Al$_2$AmSi$_2$O$_8$ in P-3c1 | DFT-r2SCAN | Al 3p orbital occupancy per atom 0.7 | band center ε_3p − E$_{VBM}$ of occupied Al states -8.06 eV | Am 6d orbital occupancy per atom 0.7 | band center ε_6d − E$_{VBM}$ of occupied Am states -7.20 eV | Am 5f orbital occupancy per atom 7.0 | band center ε_5f − E$_{VBM}$ of occupied Am states -0.12 eV
NiBiSb in Pmn2$_1$ | DFT-r2SCAN | Ni 3d orbital occupancy per atom 8.9 | occupied Ni 3d band center relative to the Fermi level -2.25 eV | Bi 6s orbital occupancy per atom 1.9 | occupied Bi 6s band center relative to the Fermi level -11.11 eV | Bi 6p orbital occupancy per atom 3.2 | occupied Bi 6p band center relative to the Fermi level -3.11 eV